Computed values

Task: estimate the vdW-DF-C09 result for the (100) surface of IrNi (space group I41/amd) (5.4 Å film).
Answer: density of states N(E) averaged over approximately EF ± 0.2 eV 1.708 states/eV per atom

Q: What does PBEsol give for the (010) surface of TaIr5 (space group Cmmm) (5.8 Å film)?
A: The work function is 5.17 eV.